Calculated properties

Al5/H-Si(111), with one H on every top Si atom by r2SCAN+rVV10 (remark: this method missed its lab check; reactions weren't searched for, so a lower one may exist) => energy of the configuration with broken surface bonds relative to the lowest-energy intact one -2.43 eV